First-principles data

| Formula | System | Method | Remark | Smallest bonded P–O distance [Å] | d_max(P–O) [Å] | Phosphorus–carbon bond length [Å] | Height above the topmost non-hydrogen atom of the adsorbate-free surface [Å] |
|---|---|---|---|---|---|---|---|
| amorphous SiO₂ with a surface OH density of 4.1 nm⁻² | P atom (in a molecule with no bond to the surface; bonded to 3 O and C) of intact adsorbed BuPO3H2, adsorbed at an areal density of 0.69/nm² | r2SCAN+rVV10 | one small patch, and a learned potential made the glass; the surface is metastable, as it has a lower form | 1.50 | 1.59 | 1.78 | 0.2 |